Calculated properties

Crystal, Space group, Theory, Volume [A^3/atom]
ordered In0.25Al0.75Bi, Cm, AM05, 34